First-principles data

At the DFT-HSE06 level, Na incorporated on the Mg sublattice adjacent to Li incorporated on the Mg sublattice in B1 MgO (charge 0, spin 1, about C2v symmetry, nucleus: O with 4 Mg at 2.03 to 2.15 Å and 1 Na at 2.27 Å, with the most spin, mean of 2 alike) (remark: HSE06, which gave the structure, may spread the hole too far) shows a principal ¹⁷O hyperfine value (smallest in size) of 37.4 MHz, a principal ¹⁷O hyperfine value (middle in size) of 37.5 MHz, a principal ¹⁷O hyperfine value (largest in size) of -126 MHz and a core-polarization part of the isotropic ¹⁷O hyperfine coupling of 45.6 MHz.
At the DFT-HSE06 level, F on O's site next to Hf on Al's site in θ-Al2O3 in C2/m (charge -1, spin 1/2, on the O site with 3 Al at a mean 1.83 Å and the Al site with 6 O at a mean 1.93 Å, about C1 symmetry, nucleus: O with 3 Al at 1.74 to 1.87 Å, 3.46 Å from the atom with the most spin) shows a principal ¹⁷O hyperfine value (smallest in size) of -21.3 MHz, a principal ¹⁷O hyperfine value (middle in size) of -21.4 MHz, a principal ¹⁷O hyperfine value (largest in size) of -28.4 MHz and a core-polarization part of the isotropic ¹⁷O hyperfine coupling of 1.31 MHz.
According to DFT-HSE06, Ta incorporated on the Hf sublattice adjacent to In incorporated on the Hf sublattice in monoclinic HfO$_2$ (charge -1, spin 1/2, about C1 symmetry, nucleus: O with 3 Hf at 2.12 to 2.27 Å and 1 Ta at 2.18 Å, 2.18 Å from the atom with the most spin) has a principal ¹⁷O hyperfine value (smallest in size) of 3.52 MHz, a principal ¹⁷O hyperfine value (middle in size) of 5.05 MHz, a principal ¹⁷O hyperfine value (largest in size) of -5.73 MHz and a core-polarization part of the isotropic ¹⁷O hyperfine coupling of 1.21 MHz.
According to DFT-HSE06, Hf on Zr's site next to Nb on Zr's site in monoclinic ZrO2 in P21/c (charge -1, spin 1, about C1 symmetry, nucleus: O with 3 Zr at 2.14 to 2.22 Å and 1 Nb at 2.27 Å, 2.27 Å from the atom with the most spin) has a principal ¹⁷O hyperfine value (smallest in size) of 0.26 MHz, a principal ¹⁷O hyperfine value (middle in size) of 1.13 MHz, a principal ¹⁷O hyperfine value (largest in size) of 3.78 MHz and a core-polarization part of the isotropic ¹⁷O hyperfine coupling of 0.54 MHz.
According to DFT-HSE06, Cr incorporated on the Hf sublattice in ordered Hf$_{0.5}$Zr$_{0.5}$O$_2$ in Pc, #7 (polar orthorhombic phase, Hf and Zr in alternate (001) planes, charge +1, spin 1/2, about C1 symmetry, nucleus: O with 2 Zr at 2.12 to 2.39 Å, 1 Cr at 2.13 Å and 1 Hf at 2.26 Å, 2.13 Å from the atom with the most spin) (remark: may be spin-contaminated) has a principal ¹⁷O hyperfine value (smallest in size) of 1.99 MHz, a principal ¹⁷O hyperfine value (middle in size) of -2.69 MHz, a principal ¹⁷O hyperfine value (largest in size) of 7.87 MHz and a core-polarization part of the isotropic ¹⁷O hyperfine coupling of -1.07 MHz.
According to DFT-HSE06, Cl on O's site next to Zn on Ga's site in β-Ga2O3 in C2/m (charge +1, spin 1/2, on the Ga site with 4 O at a mean 1.84 Å and the O site with 3 Ga at a mean 1.91 Å, about C1 symmetry, nucleus: O with 3 Ga at 1.88 to 2.08 Å, 2.34 Å from the atom with the most spin) has a principal ¹⁷O hyperfine value (smallest in size) of -7.97 MHz, a principal ¹⁷O hyperfine value (middle in size) of -8.13 MHz, a principal ¹⁷O hyperfine value (largest in size) of -167 MHz and a core-polarization part of the isotropic ¹⁷O hyperfine coupling of 45.6 MHz.
According to DFT-HSE06, Ti incorporated on the Hf sublattice adjacent to Al incorporated on the Si sublattice in zircon-type HfSiO$_4$ (charge +2, spin 3/2, about C1 symmetry, nucleus: O with 1 Si at 1.66 Å and 1 Hf at 2.11 Å, 3.49 Å from the atom with the most spin) has a principal ¹⁷O hyperfine value (smallest in size) of 16.1 MHz, a principal ¹⁷O hyperfine value (middle in size) of 16.5 MHz, a principal ¹⁷O hyperfine value (largest in size) of -85.0 MHz and a core-polarization part of the isotropic ¹⁷O hyperfine coupling of 28.3 MHz.
According to DFT-HSE06, B on Si's site next to interstitial Li in alpha-quartz SiO2 in P3221 (charge -1, spin 1/2, about C1 symmetry, nucleus: O with 2 Si at 1.60 to 1.66 Å, 1.66 Å from the atom with the most spin) (remark: this charge is never the stable one) has a principal ¹⁷O hyperfine value (smallest in size) of -14.6 MHz, a principal ¹⁷O hyperfine value (middle in size) of -14.8 MHz, a principal ¹⁷O hyperfine value (largest in size) of -20.7 MHz and a core-polarization part of the isotropic ¹⁷O hyperfine coupling of 1.05 MHz.
At the DFT-HSE06 level, Zr incorporated on the Y sublattice adjacent to Si incorporated on the Y sublattice in bixbyite Y$_2$O$_3$ (charge +1, spin 1/2, on the Y site with 6 O at a mean 2.28 Å and the Y site with 6 O at a mean 2.28 Å, about C1 symmetry, nucleus: O with 1 Zr at 2.19 Å and 3 Y at 2.25 to 2.34 Å, 2.19 Å from the atom with the most spin) (remark: this charge is never the stable one) shows a principal ¹⁷O hyperfine value (smallest in size) of -5.31 MHz, a principal ¹⁷O hyperfine value (middle in size) of -5.66 MHz, a principal ¹⁷O hyperfine value (largest in size) of -13.0 MHz and a core-polarization part of the isotropic ¹⁷O hyperfine coupling of 1.37 MHz.
According to DFT-HSE06, O incorporated on the As sublattice adjacent to Be incorporated on the Ga sublattice in zincblende GaAs (charge -1, spin 1/2, about Cs symmetry, nucleus: O with 1 Be at 1.62 Å and 2 Ga at 2.02 Å, part of the defect, 3.08 Å from the atom with the most spin) (remark: this charge is never the stable one) has a principal ¹⁷O hyperfine value (smallest in size) of -97.8 MHz, a principal ¹⁷O hyperfine value (middle in size) of -98.1 MHz, a principal ¹⁷O hyperfine value (largest in size) of -121 MHz and a core-polarization part of the isotropic ¹⁷O hyperfine coupling of 3.81 MHz.
According to DFT-HSE06, C on O's site next to Sn on In's site in bixbyite In2O3 in Ia-3 (charge 0, spin 1/2, on the In site with 6 O at a mean 2.18 Å, about C1 symmetry, nucleus: O with 1 Sn at 2.16 Å and 3 In at 2.16 to 2.29 Å, 2.88 Å from the atom with the most spin) has a principal ¹⁷O hyperfine value (smallest in size) of -17.8 MHz, a principal ¹⁷O hyperfine value (middle in size) of -18.6 MHz, a principal ¹⁷O hyperfine value (largest in size) of -45.2 MHz and a core-polarization part of the isotropic ¹⁷O hyperfine coupling of 6.92 MHz.
At the DFT-HSE06 level, Y incorporated on the Ge sublattice in α-quartz GeO$_2$ (charge +1, spin 1, about C1 symmetry, nucleus: O with 1 Ge at 1.81 Å and 1 Y at 2.44 Å, 2.91 Å from the atom with the most spin) (remark: a lower, rearranged state exists; the ground state is unsure) shows a principal ¹⁷O hyperfine value (smallest in size) of 43.5 MHz, a principal ¹⁷O hyperfine value (middle in size) of 45.1 MHz, a principal ¹⁷O hyperfine value (largest in size) of -159 MHz and a core-polarization part of the isotropic ¹⁷O hyperfine coupling of 57.5 MHz.
According to DFT-HSE06, Pd incorporated on the Zn sublattice in wurtzite ZnO in P6$_3$mc, #186 (charge -1, spin 1/2, about Cs symmetry, nucleus: O with 3 Zn at 1.90 to 1.95 Å and 1 Pd at 2.11 Å, 2.11 Å from the atom with the most spin, mean of 2 alike) has a principal ¹⁷O hyperfine value (smallest in size) of 0.50 MHz, a principal ¹⁷O hyperfine value (middle in size) of -0.96 MHz, a principal ¹⁷O hyperfine value (largest in size) of -27.8 MHz and a core-polarization part of the isotropic ¹⁷O hyperfine coupling of 6.14 MHz.
According to DFT-HSE06, Hg on Sn's site in rutile SnO2 in P42/mnm (charge +1, spin 1/2, about C2h symmetry, nucleus: O with 2 Sn at 2.03 to 2.04 Å and 1 Hg at 2.21 Å, with the most spin, mean of 2 alike) has a principal ¹⁷O hyperfine value (smallest in size) of -8.01 MHz, a principal ¹⁷O hyperfine value (middle in size) of -9.41 MHz, a principal ¹⁷O hyperfine value (largest in size) of -158 MHz and a core-polarization part of the isotropic ¹⁷O hyperfine coupling of 42.5 MHz.
At the DFT-HSE06 level, Ge incorporated on the La sublattice adjacent to Ge incorporated on the La sublattice in hexagonal La$_2$O$_3$ in P$\bar{3}$m1, #164 (charge +1, spin 1/2, about C1 symmetry, nucleus: O with 1 Ge at 1.79 Å and 2 La at 2.44 to 2.45 Å, 2.74 Å from the atom with the most spin) (remark: this charge is never the stable one) shows a principal ¹⁷O hyperfine value (smallest in size) of -36.4 MHz, a principal ¹⁷O hyperfine value (middle in size) of -36.5 MHz, a principal ¹⁷O hyperfine value (largest in size) of -56.5 MHz and a core-polarization part of the isotropic ¹⁷O hyperfine coupling of 4.91 MHz.
According to DFT-HSE06, La incorporated on the Zr sublattice adjacent to F incorporated on the O sublattice in zircon (ZrSiO$_4$) (charge -1, spin 1/2, about Cs symmetry, nucleus: O with 1 Si at 1.60 Å and 2 Zr at 2.14 to 2.21 Å, 2.14 Å from the atom with the most spin) (remark: this charge is never the stable one) has a principal ¹⁷O hyperfine value (smallest in size) of 1.87 MHz, a principal ¹⁷O hyperfine value (middle in size) of 8.90 MHz, a principal ¹⁷O hyperfine value (largest in size) of 9.25 MHz and a core-polarization part of the isotropic ¹⁷O hyperfine coupling of 0.98 MHz.